DFT results

Compound	Space group	Theory	Remark	Alloy formation enthalpy from the P4/mmm parent compounds Sc₃RhZn₂ and La₃RhZn₂ [meV atom⁻¹]
La₅ScRh₂Zn₄	I4mm, No. 107	HISS+SOC	doubtful: the cell and its end members may not have kept one structure	41.48